Calculated properties

Formula & Space group & Method & Result \\
\hline
tetragonal Fr2AgCuF6 & I4/mmm, no. 139 & r²SCAN & largest spin moment within a sphere 1.10 μB \\
triclinic MnPO3F·2H2O & P-1, no. 2 & r2SCAN+U+rVV10 & largest spin moment within a sphere 4.28 μB \\
orthorhombic V2Rh5Ge & Pbam, no. 55 & r²SCAN & largest spin moment within a sphere 1.17 μB; best other order less best altermagnet -56 meV per magnetic atom \\
Cr3RhIr4 & I4/mmm & r²SCAN & largest spin moment within a sphere 2.61 μB \\